Simulation summary

aqueous conversion of [Cu(NCS)(H2O)3] (distorted tetrahedral, singlet, ligand bound by 1 N) to [Cu(NCS)(H2O)] (linear, singlet, ligand bound by 1 N), balanced by liquid water; ligand, in any protonation state: thiocyanate by ωB97M-V/SMD//B3LYP-D4 with no outer waters (remark: not checked against measurements) => standard free energy change ΔG° at 25 °C -12.6 kJ/mol
chlorinated (-111)-oriented slab of monoclinic HfO2 with 9.2 × 10¹⁴ chlorine atoms per cm², top Hf atom (originally bonded to 4 O and 3 Cl) carrying 2 I (the surface has 2 Cl fewer), surface unit cell of 1.31 nm² by r²SCAN+rVV10 (remark: includes the strain of a crowded layer) => Bader net atomic charge (NAC) of Hf 2.32 e, sum of the Bader charges of the ligands -0.96 e, displacement of the Hf atom away from the surface 2.64 Å, shortest Hf–surface bond length 2.07 Å, number of remaining Hf–surface bonds 4